Computed values

HSE06-D3(BJ)//r²SCAN+rVV10 with a ωB97M-V cluster correction predicts that the reaction O-SiH3* + iPrOH → O-SiH2(OiPr)* + H2 (co-reactant's ligand exchange; following O-H* + SiH3(NiPr2) → O-SiH3* + HNiPr2; the grafted Si is bonded to one O of the surface) on α-cristobalite SiO2(101) at a hydroxyl coverage of 4.9 nm⁻² (one OH per silanol Si) (A_cell = 1.63 nm²) (remark: not checked against measurements) has a ΔE_ads of the pre-reaction complex (negative when bound) of -0.88 eV, a reaction energy after byproduct desorption, relative to the separated reactants of -1.39 eV, an energy of reaction with all products still adsorbed, relative to the isolated reactants of -1.45 eV and a desorption energy of the gaseous byproduct of 0.06 eV.

DD-PBE0 on HSE06 geometries gives S on O's site next to Si on Hf's site in monoclinic HfO2 (P21/c) (charge +1, spin 1/2, on the O site with 4 Hf at a mean 2.20 Å, about C1 symmetry, nucleus: O with 3 Hf at 2.04 to 2.18 Å, 2.74 Å from the atom with the most spin) (remark: this charge is never the stable one) an isotropic part of the ¹⁷O hyperfine tensor of -5.00 MHz, an anisotropic ¹⁷O hyperfine coupling constant b (A∥ = a + 2b) of -1.86 MHz, a ¹⁷O C_Q of 1.03 MHz and an atomic spin population (Voronoi partitioning) of 0.011 electrons.